DFT results

r²SCAN predicts that a two-dimensional structure of orthorhombic MnTeMoO₆ (space group P2₁2₁2) (1 layer) (remark: not the ground state) has an IP of 6.4 eV.
r²SCAN predicts that the (100) surface of YBiSe (space group P4/nmm) (8.4 Å film) has an IP of 4.7 eV.
LAK gives the (100) orthorhombic Sn₂Pb₂MgSe₅ surface (space group Imm2) (8.3 Å film) an IP of 4.5 eV.
LDA predicts that the (100) monoclinic SnCdK₂S₄ surface (space group C2) (10.6 Å film) has an IP of 5.7 eV.
PBEsol predicts that the (112̄0) rhombohedral Ba₄N₂HBr surface (space group R3̄m) (4.0 Å film) has an IP of 2.3 eV.
LDA gives a (110)-oriented film of Ga₂NP (about 9 Å thick (on the ordered crystal's own axes), with As for the outermost P) an IP of 5.5 eV.
HSE06 gives the (010) monoclinic double perovskite NbInSr₂O₆ surface (11.5 Å film) an IP of 6.7 eV.
r²SCAN predicts that the (11-20) surface of Ga2Al2N3P (space group R3m) (4.9 Å film) has an IP of 5.1 eV.
optB86b-vdW gives the (110) cubic IrYCa surface (space group F4̄3m) (7.1 Å film) an IP of 3.4 eV.
HISS gives a sheet of WMoS3Se (remark: doubtful) an IP of 6.0 eV.
PBEsol predicts that a (110)-oriented film of SnCa₃Se₄ (about 12 Å thick ({100} on the underlying cubic axes), with Mg for the outermost Ca) has an IP of 4.7 eV.
r²SCAN gives the (010) monoclinic SnCdGe₂O₆ surface (space group C2/c) (10.0 Å film) an IP of 5.5 eV.